Calculated properties

Crystal; Symmetry; Case; Method; Remark; Result
titanium(III) metaphosphate (TiP3O9); Cc, No. 9; -; r2SCAN+U; -; total magnetic moment per atom 0.08 μ_B/atom
Ga2TeSe2; I41md, No. 109; temperature: 300 K; r2SCAN+rVV10; -; "lattice contribution to the thermal conductivity 3.1 W/(m K); isotopically pure lattice thermal conductivity 3.1 W/(m K); lattice thermal conductivity at a crystallite size of 100 nm 1.6 W/(m K); phonon thermal diffusivity 2.2 mm²/s; CV 1.39 MJ/(m³ K); heat-capacity-weighted relative anharmonic linewidth (% of phonon frequency) 1.1"
strontium metatantalate (SrTa2O6); P4/mmm, No. 123; temperature: 300 K; DFT (r2SCAN); -; "phonon frequency at which cumulative κ_lat reaches 50% of the total 102 cm-1; phonon frequency at which cumulative κ_lat reaches 90% of the total 297 cm-1"
L12 Pt3Ti; Pm-3m, No. 221; holes; r2SCAN + SOC; The undoped crystal's own electrons and holes change the coefficient by 10 μV/K or more up to 10²¹ per cm³ at 300 K, up to 10²¹ at 600 K and up to 10²¹ at 900 K, and the second set's often at heavier doping and lower temperature too. Those values, of which some even have their sign reversed, hang on the overlap, and on giving electrons and holes the same relaxation time. HSE06 gives these bands no gap; maximum S²σ/τ at 900 K 0.0028 ×10¹⁰ W/(m K² s)
Sn2TeS6; P-31m, No. 162; -; r2SCAN+rVV10 and r2SCAN; -; "centre of the most intense infrared absorption band 130 cm-1; integrated IR intensity (strongest peak) 3339 km/mol; sum of infrared (IR) band intensities 5924 km/mol; highest longitudinal-optic (LO) polar mode frequency 346 cm-1"
ZnPtTeO6; P-31c; at 300 K; DFT (r2SCAN); -; "κL along a in a single 100 nm grain 7.4 W/(m K); κL along b in a single 100 nm grain 7.4 W/(m K); intragrain lattice thermal conductivity along c for a grain size of 100 nm 3.9 W/(m K)"
GaKI4; P21/c, No. 14; -; r2SCAN and r2SCAN+rVV10; -; "high-frequency dielectric constant 3.53; lattice contribution to the static dielectric constant 2.13; refr. index 1.88; n_max − n_min 0.043; below-gap reflectance 0.093; electronic polarizability volume 27.4 Å³ per formula unit"
GaAuTi; F-43m, No. 216; -; DFT (r2SCAN); -; "dominant Raman mode frequency 229 cm-1; percent area of the most intense Raman band 69; scattering efficiency per unit path length and solid angle of the strongest Raman peak 17000 ×10⁻⁹ per cm per sr; Raman scattering efficiency integrated over the whole spectrum 25000 ×10⁻⁹ per cm per sr; average high-frequency dielectric constant ε∞ 22.30"